Calculations on Ba2InBi2 (P4/mbm) with r2SCAN+rVV10 yield a mean Bader basin volume (Ba) of 30.6 Å³, a mean Bader basin volume (In) of 42.7 Å³ and a mean Bader basin volume (Bi) of 43.6 Å³.